crystal	space group	case	method	remark	result
Pt3S3TeSe2	Cm	+1.6% biaxial strain in the (001) plane, other dimensions held	PET-OMat-S (machine-learned potential)	doubtful: it relaxed to a cell whose proportions differ from the given one's by over 8%	E(ε) − E(0) 3.217 meV per atom; mean in-plane stress (negative in compression) 1.398 GPa
Ag4 Bi1 In1	F-43m	-	DFT-HSE06	-	theoretical band gap 0.00 eV
Hf1 Se6 Ti2	C2/m	-	r²SCAN-L	-	electronic density of states near the Fermi level (within about 0.2 eV) 0.154 states/eV per atom
ε-Co3N	-	-1.5% biaxial strain in (11-20), no Poisson relaxation	DFT-HSE06	-	net magnetization 0.99 μB/atom
Fe2 Ga5 Ti1	I4/mmm	-	PET-OMat-S (machine-learned potential)	-	atomic volume 14.4 A^3/atom
TiCo4Ge6	I-42m	-	DFT-PBEsol	-	atomic volume 14.2 A^3/atom
Co2 Ni1 Rh1 W2	C2	ε_biax = +0.8% in the (001) plane	DFT-r2SCAN	-	length of lattice vector a 4.519 Å; lattice parameter b 7.987 Å; unit-cell parameter c 4.458 Å; density ρ 14.02 g cm⁻³; average nearest-neighbour interatomic distance 2.577 Å; min. Co–1NN distance 2.562 Å
ordered SnSe0.6Te0.4	C2/m	at 1.5 GPa	DFT-r2SCAN	-	atomic volume 28.4 A^3/atom
Na2 O4 Sc1 Ti1	P2/m	ε_biax = +0.8% in the (001) plane	DFT-r2SCAN	-	net magnetization 0.12 μB/atom
Ag5 Hf1 Mg4	P4/mmm	-	LAK	-	reflectivity at 589 nm 50.53 %; n(589 nm) 1.924; extinction coefficient at 589 nm 2.647; n(193 nm) 0.873; extinction coefficient at 193 nm 1.474
C4H12F4O2Se2Sn2	P-1	+2.4% uniaxial strain along [100]	HSE06+D3	-	length of lattice vector a 6.000 Å; lattice parameter b 7.584 Å; unit-cell parameter c 7.914 Å; density ρ 2.907 g cm⁻³; average nearest-neighbour interatomic distance 1.409 Å; min. O–1NN distance 1.713 Å
Hg3 Te7 Zn4	R3m	ε_biax = -1.5% in the (0001) plane	DFT-r2SCAN	-	E(ε) − E(0) 3.917 meV per atom; mean in-plane stress (negative in compression) -1.314 GPa
Ce1 F8 K2 Lu1	P4/mmm	-	PBEsol+SOC	-	net magnetization 0.08 μB/atom
C1 Mn8	Fm-3m	-	MACE-MPA-0 (machine-learned potential)	-	vL (polycrystal) 5.988 km s⁻¹; speed of sound (shear waves, polycrystal) 3.059 km s⁻¹; elastic-constant Debye temperature TD 461.3 K
Ti2GaC MAX phase	-	ε_biax = +3% in the (11-20) plane	vdW-DF3-opt2	-	electronic density of states near the Fermi level (within about 0.2 eV) 0.361 states/eV per atom
As1 Se5 Zr4	C2/m	-	optB86b-vdW	doubtful: it includes the strain energy of another functional's geometry	ΔEf -1.32 eV per atom
Cr1 Ti8	I4/mmm	-	DFT-HSE06	-	ΔEf 0.26 eV per atom
monoclinic benzene (C6H6)	-	at 1.5 GPa	HSE06+D3	-	minimum optical phonon frequency ω_min at the Γ point (imaginary modes negative) 59.55 cm-1
NaCl-type LuBi	-	uniaxial [001] strain of -1.5%	PET-OMAD-S (machine-learned potential)	without LO-TO splitting	highest-frequency Γ mode without LO–TO splitting 111 cm-1
Fe2 Ge8 Ni1 Pt1	Immm	-	DFT-r2SCAN	-	ΔEf 0.05 eV per atom
Co1 Mo1 Ti4	Cmmm	-	EAM (force field)	-	minimum optical phonon frequency ω_min at the Γ point (imaginary modes negative) 68.12 cm-1
Co2Al3	P-3m1	+1% biaxial strain in the (11-20) plane	DFT-r2SCAN	-	strain perpendicular to the (11-20) plane -0.673 %
Co1 Ga3 Ge2 Sc3	P-62m	-	MACE-MPA-0 (machine-learned potential)	-	atomic volume 17.0 A^3/atom
SrNi2GaAl	I-4m2	-	DFT-PBEsol	-	theoretical band gap 0.00 eV
Cs2NbI6	Fm-3m	+2.4% biaxial strain in the (110) plane	DFT-PBEsol	-	E(ε) − E(0) 3.259 meV per atom; mean in-plane stress (negative in compression) 0.506 GPa
Nb1 Ru3 Si2 V1	R3m	-	PET-OMAD-S (machine-learned potential)	-	atomic volume 14.3 A^3/atom
Sn2GeMgSe4	Pm	-	r²SCAN+rVV10	-	theoretical band gap 0.00 eV
C6 Cl2 N2 S4	P21/c	at 2 GPa	GAM	-	mh* (harmonic average over directions) 2.309 m0
ordered In0.2Al0.8As0.8Sb0.2	R3m	-	vdW-DF3-opt2	doubtful: it includes the strain energy of another functional's geometry	ΔEf -0.37 eV per atom
MgMnSe2	P-4m2	-	DFT-PBEsol	-	K0 52 GPa
Ag2 Au1 Sb4	C2/m	ε_biax = +0.5% in the (001) plane	HISS	-	theoretical band gap 0.00 eV
Pt2NbGe2	I4/mmm	-	rev-vdW-DF2	-	electronic density of states near the Fermi level (within about 0.2 eV) 0.971 states/eV per atom